Calculated properties

Within DFT-r2SCAN, K2SbO2(PO4) in Pnma, orthorhombic is found to have a net spin moment of 0.0 μ_B/atom.
Within DFT-r2SCAN, HfCu2 in I4/mmm, tetragonal is found to have a net spin moment of 0.0 μ_B/atom.
Within DFT-HSE06, CuHg2AlTe4 in I-4, tetragonal is found to have a net spin moment of 0.0 μ_B/atom.
MgB2O4 in Pbcn was studied in r2SCAN+rVV10, where its net spin moment equals 0.0 μ_B/atom.
SrLaZnRuO6 in Pc, monoclinic was studied in DFT-r2SCAN, where its net spin moment equals 0.0 μ_B/atom.
Within r2SCAN+rVV10, Ba3Te2O9 in R-3c, rhombohedral is found to have a net spin moment of 0.0 μ_B/atom.
Within r2SCAN+rVV10, BaLaSmCuO5 in Cmmm, orthorhombic (remark: 4f moments left out; the magnetic order is undecided) is found to have a net spin moment of 0.1 μ_B/atom.
Within DFT-r2SCAN, BiMg2GaN4 in Pmn21, orthorhombic is found to have a net spin moment of 0.0 μ_B/atom.
kagome CoSn was studied in DFT-PBEsol, where its net spin moment equals 0.0 μ_B/atom.
LaMn2Ge2 in I4/mmm, tetragonal was studied in DFT-r2SCAN, where its net spin moment equals 0.0 μ_B/atom. Experimentally, it has a saturation moment per atom of 0.62 μB (single crystal, 0 K, magnetization).
Within DFT-r2SCAN, KTb2CuTe4 in Cmcm (remark: 4f moments left out) is found to have a net spin moment of 0.0 μ_B/atom.
Within DFT-r2SCAN, AcMg4Tl2 in P42/mnm is found to have a net spin moment of 0.0 μ_B/atom.
NaTa3O8 in P21/c was studied in DFT-r2SCAN, where its net spin moment equals 0.0 μ_B/atom.
Within DFT-r2SCAN, LiZrIn6 in P4/mmm is found to have a net spin moment of 0.0 μ_B/atom.
Within DFT-r2SCAN, Rh3CuZn4 in I4/mmm, tetragonal is found to have a net spin moment of 0.0 μ_B/atom.
BiScS2 in C2/c, monoclinic was studied in r2SCAN+rVV10, where its net spin moment equals 0.0 μ_B/atom.
Rh5Pt2 in I4/mmm, tetragonal was studied in DFT-r2SCAN, where its net spin moment equals 0.0 μ_B/atom.
SbAsTe3 in P21/m, monoclinic was studied in r2SCAN+rVV10, where its net spin moment equals 0.0 μ_B/atom.
Ca3VO6 in Cmc21, orthorhombic was studied in DFT-r2SCAN, where its net spin moment equals 0.0 μ_B/atom.
Within HSE06+D3, Mg2InPN4 in Pmn21, orthorhombic is found to have a net spin moment of 0.0 μ_B/atom.
Within DFT-r2SCAN, Sc4Mg3Cu in P4/mmm, tetragonal is found to have a net spin moment of 0.0 μ_B/atom.
Within r2SCANh, Bi14WO24 in P1 is found to have a net spin moment of 0.0 μ_B/atom.
Within DFT-r2SCAN, Sc9Al3N2 in P-3m1, trigonal (remark: the magnetic order is undecided) is found to have a net spin moment of 0.1 μ_B/atom.
blossite (Cu2V2O7) was studied in DFT-r2SCAN, where its net spin moment equals 0.0 μ_B/atom.
CdInAlTe4 in I-4 was studied in HSE06+D3, where its net spin moment equals 0.0 μ_B/atom.
Within DFT-r2SCAN, Sr5Al6 in C2/m (remark: the magnetic order is undecided) is found to have a net spin moment of 0.1 μ_B/atom.
Within DFT-HSE06, NdSiBO5 in P31, trigonal (remark: 4f moments left out) is found to have a net spin moment of 0.0 μ_B/atom.
Within MS2, Cu4(SO4)Te in P213, cubic is found to have a net spin moment of 0.0 μ_B/atom.
Within DFT-r2SCAN, Zr4GaC2 in P63/mmc, hexagonal is found to have a net spin moment of 0.0 μ_B/atom.
Sr2ErNbO6 in P21/c was studied in DFT-r2SCAN (remark: 4f moments left out), where its net spin moment equals 0.0 μ_B/atom.
Within DFT-PBEsol, Ni3Ga7 in Im-3m, cubic is found to have a net spin moment of 0.0 μ_B/atom.
Within DFT-HSE06, chalcopyrite CuBSe2 in I-42d is found to have a net spin moment of 0.0 μ_B/atom.